Computed values

Q: What does PBE+D3(BJ) give for GaAl<sub>4</sub>As<sub>4</sub>P (I-4) (remark: doubtful: it includes the strain energy of another functional's geometry)?
A: The GaAl<sub>4</sub>As<sub>5</sub>–GaAl<sub>4</sub>P<sub>5</sub> mixing energy (I-4 endmembers as reference) is -0.092 meV atom⁻¹.